Task: estimate the PBEsol on HSE06 geometries result for a C atom occupying an O lattice site (C(O)) in monoclinic ZrO2 (space group P21/c, #14) (charge +1, spin 1/2, on the O site with 3 Zr at a mean 2.09 Å, about C1 symmetry, nucleus: Zr with 6 O at 2.08 to 2.26 Å and 1 C at 2.29 Å, 2.29 Å from the atom with the most spin) (remark: this charge is never the stable one).
Answer: quadrupolar coupling constant of ⁹¹Zr -52.3 MHz and Voronoi atomic spin population ρ 0.021 electrons

Q: What does HSE give for the complex formed by a Hf vacancy and an O vacancy (V(Hf)–V(O)) in monoclinic hafnium zirconium oxide (HfZrO4) (space group Pc, #7) (polar orthorhombic phase, Hf and Zr in alternate (001) planes, charge -3, spin 1/2, on the O site with 2 Hf and 1 Zr at a mean 2.11 Å, about C1 symmetry, nucleus: Zr with 7 O at 2.04 to 2.28 Å, 3.55 Å from the atom with the most spin) (remark: not checked against measurements)?
A: The quadrupolar coupling constant of ⁹¹Zr is 22.0 MHz and the electric field gradient asymmetry parameter is 0.77.